First-principles data

dissociation of adsorbed RuO3 into adsorbed RuO2 and O on Ru(0001)
functional: r2SCAN+rVV10//rev-vdW-DF2
remark: this method puts whole depositions too far uphill
surface reaction energy ΔE, each adsorbate in its own cell: -0.84 eV

the reaction SiCl2(CH3)2* → SiCl(CH3)2* + Cl* on Ir(111)
functional: r2SCAN+rVV10//rev-vdW-DF2
remark: not checked against measurements
surface reaction energy ΔE, each adsorbate in its own cell: -1.44 eV

reaction Al(CH3CH(CH2)CH3)2(Cp)* → Al(CH3CH(CH2)CH3)(Cp)* + CH3CH(CH2)CH3* on Al-terminated Al3Ti(110)
functional: RPBE//rev-vdW-DF2
remark: this method puts whole depositions too far uphill
surface reaction energy ΔE, each adsorbate in its own cell: -0.37 eV

otherwise Cl-covered Si(001)-2×1, reaction H* + H* → H2(g) (recombinative desorption) at the two atoms of one dimer (Si-H and Ge-H), 2.36 nm² cell
functional: HSE06-D3(BJ)//r2SCAN+rVV10
remark: not checked against measurements; other bonds change too; the surface rearranged as it relaxed
reaction energy to the separated products: 1.86 eV
energy of reaction to the adsorbed products (desorption not included): 1.71 eV
energy of desorption of the gaseous product: 0.15 eV

decomposition of surface-bound CH3OH to CH2OH* and H* on Ru/Si-terminated CsCl-type RuSi (110)
functional: optB88-vdW//rev-vdW-DF2
remark: not checked against measurements
surface reaction energy ΔE, each adsorbate in its own cell: 0.59 eV

H-elimination step cyclo[C(CHCH2)CHCHCHCHCH]* → cyclo[C(CHCH)CHCHCHCHCH]* + H* on an Mo(111) slab
functional: r2SCAN+rVV10//rev-vdW-DF2
remark: not checked against measurements
surface reaction energy ΔE, each adsorbate in its own cell: -0.07 eV

amorphous organosilicate dielectric (SiCOH) averaging 0.33 methyl groups per silicon atom (simulated as Si30C10O55H30), reaction Si-CH3 + HF → Si-F + CH4 of one molecule with one Si-CH3 bond, lowest identified by screening such bonds
functional: r2SCAN on r2SCAN+rVV10 geometries
remark: the same calculation in r2SCAN+rVV10 missed its lab check on reaction energies; the glass is a bond-switching model
reaction energy (relative to the gas-phase molecule and pristine glass, by-product in the gas phase, negative if exothermic): -1.77 eV

MoSi2(112) surface reaction cyclo[CH(SiI2)CHCHCHCH]* → cyclo[CH(SiI)CHCHCHCH]* + I* (tetragonal crystal structure, silicon termination)
functional: optB88-vdW//rev-vdW-DF2
remark: not checked against measurements; the surface itself rearranges
surface reaction energy ΔE, each adsorbate in its own cell: -0.20 eV

clean TiN(100) surface, reaction [C4H4N]* + Ru(tmm)(CO)3 → [C4H4N]Ru(tmm)(CO)2* + CO (Ru(tmm)(CO)3 = tricarbonyl(trimethylenemethane)ruthenium) at a full inhibitor layer of pyrrole (bound by pyrrole → C4H4N* + ½ H2; 3.9 per nm²), A = 1.78 nm² per cell
functional: optB88-vdW//r2SCAN+rVV10
remark: not checked against measurements; other bonds change too
reaction energy before product desorption, relative to the separated reactants: 0.44 eV
reaction energy from the separated reactants to the separated products: 0.67 eV

silanol-terminated SiO2(101) in the α-cristobalite structure, αOH = 4.9 OH/nm² (single silanols only), reaction O-SiMe2(NMe2)* + O3 → O-SiMe(NMe2)(CH2-OOOH)* (oxidant's insertion; following O-H* + SiMe2(NMe2)2 → O-SiMe2(NMe2)* + HNMe2; the grafted Si is bonded to one O of the surface), A = 1.63 nm² per surface cell
functional: rev-vdW-DF2//r2SCAN+rVV10
remark: not checked against measurements
overall reaction energy, from the separated reactants to the product: -1.47 eV
product energy referenced to the separated reactants, at the energetically preferred site found: -1.81 eV

reaction Cu(iPr-amd)* → Cu* + iPr-amd* on Cu(111), iPr-amd: N,N'-diisopropylacetamidinate
functional: r2SCAN+rVV10//rev-vdW-DF2
remark: this method puts whole depositions too far uphill
surface reaction energy ΔE, each adsorbate in its own cell: 0.20 eV

SnO2 glass, reaction Sn-O + HF → Sn-F + H-O of one molecule with one Sn-O bond, one bond chosen for product stability, 1.97 Å long, coordination 5 O at the attacked Sn and 2 Sn at the leaving O, angle at that O 142°
functional: r2SCAN on r2SCAN+rVV10 geometries
remark: the same calculation in r2SCAN+rVV10 missed its lab check on reaction energies; a learned potential made the glass; other bonds change too; the search is unsure in glasses with a metal; the molecule splits at another bond first; the attacked bond doesn't fully break
energy of reaction from the separated gas molecule and glass, negative when energetically favored: -1.65 eV

amorphous HfO2 with 6.7 OH/nm², reaction O-[C5H13O2Si]* + HfCp(NMe2)3 → O-Hf(C5H5)(NMe2)2* + [C5H13O2Si]NMe2* (HfCp(NMe2)3 = (cyclopentadienyl)tris(dimethylamido)hafnium) at a full inhibitor layer of trimethoxy(propyl)silane (bound by Si(nPr)(OMe)3 + H* → SiC5H13O2* + CH4O; 2.5 per nm²), less one molecule per cell,, A = 1.19 nm² per cell
functional: ωB97M-V//r2SCAN+rVV10
remark: not checked against measurements; one patch of a glass that a learned potential made; other bonds change too
reaction energy before product desorption, relative to the separated reactants: -0.32 eV

pristine C54-TiSi2(001), reaction Hf(OiPr)4 → C12H27HfO4* + H* (by C-H scission; Hf(OiPr)4 = tetraisopropoxohafnium), A = 1.57 nm² per cell
functional: RPBE//r2SCAN+rVV10
remark: not checked against measurements; the slab has a lower form
reaction energy before product desorption, relative to the separated reactants: 0.37 eV

Si4O5N2 glass, reaction Si-N + HF → Si-F + H-N of one molecule with one Si-N bond, on average for 3 bonds taken as representative
functional: r2SCAN on r2SCAN+rVV10 geometries
remark: the same calculation in r2SCAN+rVV10 missed its lab check on reaction energies; a learned potential made the glass; at some sites the attacked bond doesn't fully break
energy of reaction from the separated gas molecule and glass, negative when energetically favored: 0.25 eV

amorphous SiOC (9 at.% C, no H, modeled as Si42C10O64), reaction Si-C + H2 → Si-H + H-C of one molecule with one Si-C bond, Si–C 1.89 Å, one bond taken as typical, target Si linked to 2 O and 2 C, outgoing C linked to 4 Si at 84°/103°/112° to the bond
functional: PBE0-D3(BJ) on r2SCAN+rVV10 geometries
remark: the same calculation in r2SCAN+rVV10 missed its lab check on reaction energies; the glass is a bond-switching model
energy of reaction from the separated gas molecule and glass, negative when energetically favored: 0.57 eV